Calculated properties

| formula | symmetry | experiment | theory | remark | formation enthalpy [eV atom⁻¹] |
|---|---|---|---|---|---|
| SrZn2GaSi | I4mm | - | DFT-PBEsol | - | -0.4 |
| Sc2Ga2AlAs5 | I-4m2 | - | DFT-PBEsol | - | -0.5 |
| KBiS2 (potassium bismuth disulfide) | P-3m1 | - | SCAN | - | -0.9 |
| Sr4O3 | P-43m | - | DFT (LDA) | - | -2.4 |
| Ni2B (dinickel boride) | P-62m | Ni2B (tetragonal, I4/mcm): formation enthalpy = -63.8 kJ/mol (298 K) | MACE-MPA-0 (machine-learned potential) | - | -0.2 |
| WAlO4 | Cmmm | - | SCAN | doubtful: it includes the strain energy of another functional's geometry | -2.7 |
| CaLa2Cu | R-3m | - | BLYP | doubtful: it includes the strain energy of another functional's geometry | 0.0 |
| Cr2Mn3Al | P4/mmm | - | DFT (LDA) | - | -0.2 |